Calculations on C<sub>2</sub>H<sub>2</sub>_ad → 2 CH_ad on Hf/N-terminated HfN(100) with r²SCAN+rVV10//rev-vdW-DF2 (remark: not checked against measurements; the program warned about an electronic state) yield a reaction energy with each species adsorbed separately of 1.52 eV. Calculations on the gas-phase dissociation GeCl(OMe)⁺ → GeCl⁺ + OCH3 with ωB97M-V//ωB97X-D3(BJ) (remark: not checked against measurements) yield a dissociation energy (T = 0 K) of 1.49 eV. With PBEsol ΔSCF on r²SCAN geometries, we obtain for Li substituting for In in cubic In<sub>2</sub>O<sub>3</sub> (charge 0, on the In site with 6 O at 2.13 to 2.23 Å, atom: In with 5 O at 2.09 to 2.21 Å, 3.4 Å from the defect) (remark: such values missed their lab check, which had only other elements) a ΔE<sub>B</sub>(In 3d) relative to the same site in the perfect lattice of 0.14 eV and an In 3d core-level binding energy shift relative to the average over In sites in the perfect crystal of 0.15 eV. With r²SCAN+rVV10, we obtain for one CH4 molecule in amorphous SiO2 (at one cell's lowest site, centred 3.38 Å from the nearest atom of the undisturbed glass, closest contact H to O 2.82 Å, at rest) (remark: a learned potential made the glass) an overall charge on the molecule by Bader partitioning of 0.01 e, a maximum intramolecular bond distance of 1.092 Å, a maximum displacement magnitude among the glass matrix atoms of 0.04 Å and a strain energy of the glass network of 0.00 eV. Calculations on the gas-phase reaction MoO2(acac)2 + NH3 → MoO2(NH2)(acac) + Hacac (acac: acetylacetonato) with transition-state theory on ωB97M-V (remark: not checked against measurements; the saddle lies below the separated products; the barrier from the reactants' complex may be much higher) yield a log10 k<sub>eff</sub> (s⁻¹) per molecule at 100 Pa co-reactant pressure and 200 °C of -1.1, a log10 k<sub>eff</sub> (s⁻¹) per molecule at 100 Pa co-reactant pressure and 300 °C of -0.6 and a log10 k<sub>eff</sub> (s⁻¹) per molecule at 100 Pa co-reactant pressure and 400 °C of -0.2. With PBEsol + defect scattering theory, we obtain for off-center H on the Mo site in Mo<sub>3</sub>Si [Pm-3n] (remark: not checked against measurements) a residual resistivity per atomic percent in the dilute limit of 20.0 μΩ cm per at.%. Calculations on an O atom (bonded to 3 In and 1 Ga; 3.65 Å from the defect) at an O vacancy holding two H (charge 0; as two H on metals; the missing O was bonded to 3 In and 1 Zn; nearest metals In at 2.0 Å, In at 2.2 Å, In at 2.3 Å, Zn at 3.1 Å and Ga at 3.6 Å) in amorphous multicomponent oxide with In, Ga and Zn cations in a mole ratio of 2:1:1 with HSE06 on r²SCAN geometries (remark: such values missed their lab check; a learned potential made the glass) yield a ¹⁷O C_Q of -1.19 MHz. With transition-state theory on RPBE//r²SCAN+rVV10, we obtain for the reaction H* + Cl* → HCl(g) (recombinative desorption) at the two atoms of one dimer (Ge-H and Sn-Cl) on Ge(001)-(2×1) with no spectator adsorbates around the reaction site (2.56 nm² slab cell) (remark: r2SCAN+rVV10 missed its lab check on barriers; the products lie above the transition state; the reference surface relaxed to a lower form) a log10 of the rate constant in s⁻¹ at 300 °C of 1.2, a log10 of the rate constant in s⁻¹ at 400 °C of 2.9 and a log10 of the rate constant in s⁻¹ at 500 °C of 4.3. With HISS, we obtain for a vacancy–Mg defect pair (V<sub>N</sub>–Mg<sub>Si</sub>) in β-N<sub>4</sub>Si<sub>3</sub> [P6<sub>3</sub>/m] (3-fold Si-coordinated N site, mean distance 1.73 Å, total magnetic moment 1 μB for q = 0 and 0 μB for q = -1) (remark: one charge is never the lowest (negative U); from an extrapolated curve; such barriers missed their lab check, and real ones can be far lower) a classical thermal barrier for electron capture from the 1D configuration-coordinate model, starting charge state 0 of 2.12 eV, a nonradiative electron capture barrier in the Marcus approximation, charge state 0 before capture of 1.49 eV, a ΔE<sub>b</sub> for hole capture, q = -1 (classical, from potential energy curves along the configuration coordinate) of 0.00 eV and a nonradiative hole capture barrier in the Marcus approximation, charge state -1 before capture of 0.01 eV. With transition-state theory on ωB97M(2)//PBE0-D3(BJ), we obtain for the gas-phase reaction HfCl3(NiPr2) → HfHCl3 + iPrN=CMe2 (remark: not checked against measurements; the saddle lies below the separated products) a log10 of the high-pressure-limit unimolecular rate constant k∞ in s⁻¹ at 200 °C of -5.8, a log10 of the high-pressure-limit unimolecular rate constant k∞ in s⁻¹ at 300 °C of -2.4 and a log10 of the high-pressure-limit unimolecular rate constant k∞ in s⁻¹ at 400 °C of 0.0. Calculations on N on O's site in amorphous InGaZnO4 (charge +1, as N bonded to an O, with O bonded to Zn at 1.91 Å, Ga at 2.12 Å, and N bonded to Ga at 1.89 Å, Zn at 2.01 Å, In at 2.21 Å) with r2SCAN (remark: a learned potential made the glass) yield a bond length d(O-N) of 1.499 Å, a highest harmonic wavenumber of the defect with the host atoms frozen of 829 cm-1, a Bader charge of that O of -0.89 e and a Bader charge of that N of -0.88 e. With RPBE, we obtain for Mn diffusion along the coincidence interface of Cu(111) with Si-terminated 3C-SiC(111) (matched at 13:9 surface cells, rotated by 13.9°, SiC strained by -1.4% and -1.4%) (remark: the same calculation in r2SCAN missed its lab check; an idealized interface) a migration energy of the substitutional manganese–copper vacancy complex along [-101] of 0.78 eV and a migration energy of the substitutional manganese–copper vacancy complex along [1-21] of 0.78 eV.